Computed values

| Crystal | Symmetry | Functional | Remark | Enthalpy of mixing ΔH_mix from the R3̄m end members Ca₃Ag₂Al₇ and La₃Ag₂Al₇ [meV atom⁻¹] |
|---|---|---|---|---|
| Ca₂LaAg₂Al₇ | R3̄m | r²SCAN+rVV10 | doubtful: it includes the strain energy of another functional's geometry | -0.574 |